At the LAK level, TaRh₂Al (#123) (-2% uniaxial strain along [110]) shows a mean density of states in a window of roughly ±0.2 eV centred on EF of 0.447 states/eV per atom and a mean magnitude of the group velocity on the Fermi surface of 6.516 10⁵ m/s.
At the HSE06+BSE level, C₂H₄O₂SSe (#7) (-1% uniaxial strain along [010]) shows an exciton binding energy (lowest direct state) of 1.966 eV and a refractive index at λ = 589 nm from the Bethe–Salpeter equation of 1.881.
According to DFT-r2SCAN, Y₂CS (#166) has a volume per atom of 19.0 Å³/atom.
At the rev-vdW-DF2 level, Mo₂VS₄Se₂ (#156) shows a formation enthalpy of -0.91 eV/atom.
At the DFT-PBEsol level, NaCa₂GaO₄ (#121) shows a computed Eg^dir of 3.244 eV.
According to DFT-HSE06, Hf₂PtSi₂ (#12) has a volume per atom of 16.6 Å³/atom.
According to DFT-HSE06, La4RhAg3 (Pmm2) has a computed band-gap energy of 0.00 eV.
According to DFT-PBEsol, Hg₃ZnTe₄ (#38) has a volume per atom of 32.9 Å³/atom.
At the DFT-r2SCAN level, NaHgSe (C2/m) (+1% uniaxial strain along [001]) shows a computed band-gap energy of 1.56 eV.
According to DFT-r2SCAN, C12H10Cl2CdN2O4 (P-1) (remark: doubtful) has a direction-averaged hole mass mh (harmonic mean) of 1.804 m0.
According to r2SCAN0, AgAlS₂O₈ (#12) has a computed band-gap energy of 6.63 eV.
According to DFT-r2SCAN, ZrTa₆C₇ (#12) (+2% biaxial strain in the (001) plane) has a volume per atom of 11.7 Å³/atom.